First-principles data

Sr4Pt3Si in Pmm2 was studied in DFT-r2SCAN, where its elastic constant (C44) equals 26.4 GPa, its elastic constant (C55) equals 21.2 GPa and its elastic constant (C66) equals 21.0 GPa. Within DFT-r2SCAN, tetragonal SrRhAlSi2 in I-4m2, No. 119 is found to have a colour CIELAB (L*) of 74, a colour CIELAB (a*) of 2, a colour CIELAB (b*) of -1 and a colour CIELAB (C*) of 3. orthorhombic LaMg5Ni2 in Immm, No. 71 was studied in DFT-r2SCAN, where its elastic constant (C11) equals 65.4 GPa, its elastic constant (C12) equals 44.7 GPa, its elastic constant (C13) equals 44.3 GPa, its elastic constant (C22) equals 99.1 GPa, its elastic constant (C23) equals 31.1 GPa and its elastic constant (C33) equals 86.2 GPa. Within r²SCAN+rVV10, monoclinic LiBa2AlS4 in P21/m, No. 11 is found to have an elastic constant (C11) of 91.7 GPa, an elastic constant (C12) of 27.8 GPa, an elastic constant (C13) of 36.8 GPa, an elastic constant (C22) of 79.3 GPa, an elastic constant (C23) of 21.3 GPa and an elastic constant (C33) of 93.0 GPa.